Computed values

rhombohedral intermetallic PtNi2Cu4 [R3m] by PBEsol => E_form 0.01 eV/atom
Hf3Nb6Al5Hg [Amm2], middle pair by r²SCAN => N(E) within ~0.4 eV of E_F 0.667 states/eV per atom, energy of the pair relative to the two isolated defects -0.191 eV
trigonal silver aluminum sulfide AgAlS2 [P3m1], Te replacing Al, 25% Te-doped by PBEsol+D3(BJ) => theoretical largest spacing between adjacent energy levels near the Fermi level 0.305 eV, theoretical energy gap between occupied and unoccupied states 0.000 eV [expt.: undoped AgAlS2 (chalcopyrite, I-42d): band gap = 3.13 eV]
triclinic Ga3Al2PAs4 [P1], neutral Al on the As site (site 4 of 4), supercell size: 30 atoms by LDA => maximum atom-resolved spin moment 0.000 Bohr magnetons